Simulation summary

Task: estimate the B2GP-PLYP-D3(BJ)//ωB97X-D3(BJ) result for the gas-phase dissociative ionization e⁻ + PF4 → PF3 + F⁺ + 2 e⁻ (remark: not checked against measurements).
Answer: thermochemical threshold at 0 K 19.73 eV

Q: What does r2SCAN-D4//ωB97X-D3(BJ) give for the gas-phase dissociative electron attachment e⁻ + CrOCl4 → CrOCl3 + Cl⁻ (remark: not checked against measurements)?
A: The thermochemical threshold at 0 K is -2.80 eV.

Q: What does r2SCAN-D4//ωB97X-D3(BJ) give for electron-impact ion-pair formation from gas-phase TiHF$_{3}$ giving TiF$_{3}$⁺ and H⁻ (remark: not checked against measurements)?
A: The thermochemical threshold at 0 K is 10.89 eV.

Q: What does CCSD(T)//ωB97X-D3(BJ) give for the gas-phase dissociative ionization e⁻ + H2NCH2CH2NH2 → NH2CH2CH2 + NH2⁺ + 2 e⁻ (parent molecule: ethylenediamine)?
A: The thermochemical threshold at 0 K is 14.76 eV.

Q: What does B2GP-PLYP-D3(BJ)//ωB97X-D3(BJ) give for the gas-phase ion-pair formation e⁻ + CHClBrI → CHClBr⁺ + I⁻ + e⁻ (remark: not checked against measurements)?
A: The thermochemical threshold at 0 K is 7.09 eV.

Q: What does ωB97M-V//ωB97X-D3(BJ) give for the gas-phase ion-pair formation e⁻ + CuCl(SMe2) → Cu(SMe2)⁺ + Cl⁻ + e⁻ (remark: not checked against measurements)?
A: The thermochemical threshold at 0 K is 6.95 eV.

Task: estimate the B2GP-PLYP-D3(BJ)//ωB97X-D3(BJ) result for dissociative electron attachment to gas-phase WCl$_{2}$Br$_{3}$ yielding Cl⁻ and WClBr$_{3}$ (remark: not checked against measurements).
Answer: thermochemical threshold at 0 K -0.67 eV

Q: What does r2SCAN-D4//ωB97X-D3(BJ) give for the gas-phase dissociative ionization e⁻ + CuF(dmap) → Cu(dmap) + F⁺ + 2 e⁻ (dmap: 1-dimethylamino-2-propoxo) (remark: not checked against measurements; the double hybrid and the other functionals disagree)?
A: The thermochemical threshold at 0 K is 22.41 eV.

Task: estimate the CCSD(T)//ωB97X-D3(BJ) result for e⁻ + C$_{2}$Cl$_{4}$ → [CCl$_{2}$]⁻ + CCl$_{2}$ (DEA, gas phase) (parent molecule: tetrachloroethylene) (remark: not checked against measurements).
Answer: thermochemical threshold at 0 K 3.28 eV

Q: What does B2GP-PLYP-D3(BJ)//ωB97X-D3(BJ) give for the gas-phase dissociative ionization e⁻ + H2CN → HCN⁺ + H + 2 e⁻ (parent molecule: methaniminyl radical) (remark: not checked against measurements)?
A: The thermochemical threshold at 0 K is 14.54 eV.

Q: What does B2GP-PLYP-D3(BJ)//ωB97X-D3(BJ) give for the gas-phase dissociative ionization e⁻ + CF3COF → CF3CO + F⁺ + 2 e⁻ (parent molecule: trifluoroacetyl fluoride) (remark: this method's mean absolute error is over its lab check's limit)?
A: The thermochemical threshold at 0 K is 22.35 eV.

Task: estimate the ωB97M-V//ωB97X-D3(BJ) result for the gas-phase dissociative ionization e⁻ + ZrCl4(NHMe2) → ZrCl4⁺ + HNMe2 + 2 e⁻ (remark: not checked against measurements).
Answer: thermochemical threshold at 0 K 12.41 eV

Task: estimate the CCSD(T)//ωB97X-D3(BJ) result for the gas-phase DEA reaction RuF2Cl + e⁻ → RuFCl⁻ + F (remark: not checked against measurements).
Answer: thermochemical threshold at 0 K 1.00 eV

Q: What does B2GP-PLYP-D3(BJ)//ωB97X-D3(BJ) give for H-atom loss on electron ionization of gaseous CH$_{2}$FCF$_{3}$ (products: CF$_{3}$CHF⁺ + H + 2 e⁻) (parent molecule: 1,1,1,2-tetrafluoroethane) (remark: this method's mean absolute error is over its lab check's limit)?
A: The thermochemical threshold at 0 K is 13.89 eV.

Q: What does CCSD(T)//ωB97X-D3(BJ) give for the OH⁺ + Cr + 2e⁻ fragmentation channel of gas-phase Cr(OH) under electron ionization (remark: not checked against measurements)?
A: The thermochemical threshold at 0 K is 16.69 eV.

Task: estimate the B2GP-PLYP-D3(BJ)//ωB97X-D3(BJ) result for In⁻ formation from gaseous In(OAc) by electron attachment with loss of neutral OAc (remark: not checked against measurements; an atom's spin-orbit lowering may be too small).
Answer: thermochemical threshold at 0 K 4.16 eV

Q: What does B2GP-PLYP-D3(BJ)//ωB97X-D3(BJ) give for dissociative electron attachment to gas-phase ClOF yielding F⁻ and ClO (remark: not checked against measurements)?
A: The thermochemical threshold at 0 K is -1.83 eV.

Q: What does r2SCAN-D4//ωB97X-D3(BJ) give for the gas-phase dissociative ionization e⁻ + HfMe(NMe2)2 → Hf(NMe2)2⁺ + CH3 + 2 e⁻ (remark: not checked against measurements)?
A: The thermochemical threshold at 0 K is 8.62 eV.

Q: What does r2SCAN-D4//ωB97X-D3(BJ) give for the dissociative (e,2e) reaction of gas-phase OsO$_{2}$Cl leading to neutral OsO$_{2}$ and the Cl⁺ ion (remark: not checked against measurements)?
A: The thermochemical threshold at 0 K is 17.27 eV.

Q: What does CCSD(T)//ωB97X-D3(BJ) give for the gas-phase ion-pair formation e⁻ + MgHEt → MgEt⁺ + H⁻ + e⁻ (remark: not checked against measurements)?
A: The thermochemical threshold at 0 K is 8.62 eV.

Task: estimate the ωB97M-V//ωB97X-D3(BJ) result for dissociative electron attachment to gas-phase (TaF$_{5}$)2 yielding TaF$_{5}$⁻ and TaF$_{5}$ (remark: not checked against measurements).
Answer: thermochemical threshold at 0 K 0.01 eV

Task: estimate the r2SCAN-D4//ωB97X-D3(BJ) result for the gas-phase dissociative ionization e⁻ + MoO2Cl(OEt) → MoO2(OEt)⁺ + Cl + 2 e⁻ (remark: not checked against measurements).
Answer: thermochemical threshold at 0 K 12.80 eV

Task: estimate the r2SCAN-D4//ωB97X-D3(BJ) result for the gas-phase DEA reaction TiFCl + e⁻ → TiF⁻ + Cl (remark: not checked against measurements).
Answer: thermochemical threshold at 0 K 4.26 eV

Q: What does ωB97M-V//ωB97X-D3(BJ) give for the gas-phase dissociative electron attachment e⁻ + HfCl(NMe2)3 → Hf(NMe2)3 + Cl⁻ (remark: not checked against measurements)?
A: The thermochemical threshold at 0 K is 2.15 eV.

Task: estimate the PBE0-D3(BJ)//ωB97X-D3(BJ) result for the gas-phase dissociative ionization e⁻ + CF3COMe → CF3CO + CH3⁺ + 2 e⁻ (parent molecule: 1,1,1-trifluoroacetone).
Answer: thermochemical threshold at 0 K 13.75 eV

Q: What does B2GP-PLYP-D3(BJ)//ωB97X-D3(BJ) give for the gas-phase ion-pair formation e⁻ + iPr-amd → (CH3)2CHNCNCH(CH3)2⁺ + CH3⁻ + e⁻ (parent molecule: the neutral radical of the N,N'-diisopropylacetamidinato ligand) (remark: not checked against measurements)?
A: The thermochemical threshold at 0 K is 9.24 eV.

Task: estimate the B2GP-PLYP-D3(BJ)//ωB97X-D3(BJ) result for electron attachment to an isolated HC$_{3}$N molecule with dissociation into neutral NCC and the CH⁻ anion (parent molecule: cyanoacetylene) (remark: not checked against measurements).
Answer: thermochemical threshold at 0 K 8.17 eV

Task: estimate the B2GP-PLYP-D3(BJ)//ωB97X-D3(BJ) result for the gas-phase dissociative ionization e⁻ + FeOF2 → FeOF + F⁺ + 2 e⁻ (remark: not checked against measurements; the double hybrid and the other functionals disagree; spin-contaminated; an electronic state is unsure; a ground state's spin is unsure).
Answer: thermochemical threshold at 0 K 19.51 eV

Q: What does CCSD(T)//ωB97X-D3(BJ) give for the gas-phase dissociative electron attachment e⁻ + GaH2(OEt) → GaH(OEt) + H⁻ (remark: not checked against measurements)?
A: The thermochemical threshold at 0 K is 2.69 eV.

Q: What does r2SCAN-D4//ωB97X-D3(BJ) give for electron attachment to an isolated SnH$_{3}$(NCO) molecule with dissociation into neutral SnH$_{3}$ and the NCO⁻ anion (remark: not checked against measurements)?
A: The thermochemical threshold at 0 K is 0.37 eV.

Task: estimate the PBE0-D3(BJ)//ωB97X-D3(BJ) result for the reaction RuF5(g) + e⁻ → RuF4⁺(g) + F(g) + 2e⁻ (remark: not checked against measurements; a ground state's spin is unsure).
Answer: thermochemical threshold at 0 K 14.16 eV

Q: What does ωB97M-V//ωB97X-D3(BJ) give for the gas-phase dissociative electron attachment e⁻ + Ge(CF3) → Ge + CF3⁻ (remark: not checked against measurements; an atom's spin-orbit lowering may be too small)?
A: The thermochemical threshold at 0 K is 0.79 eV.